dried amorphous SiO2 with 1.4 × 10¹⁴ free OH/cm² and strained, exposed surface Si, reaction MoCl5 → MoCl4* + Cl* at a full inhibitor layer of (dimethylamino)trimethylsilane (bound by SiMe3(NMe2) → SiC3H9* + C2H6N*; 0.7 per nm²), 1.45 nm² surface unit cell, gas-phase pressure of 10 Pa
functional: transition-state theory on rev-vdW-DF2//r2SCAN+rVV10
remark: not checked against measurements; one patch of a glass that a learned potential made; the slab has a lower form; with estimated vibrations
Arrhenius Ea of the reaction from the adsorbed state at 400 °C: 1.03 eV
log10 of the rate constant from the adsorbed state in s⁻¹ at 400 °C: 3.9
log10 of the reverse rate constant in s⁻¹ at 400 °C: 3.0
lg(rf / s⁻¹) per site, reverse reaction excluded, T = 400 °C: -3.4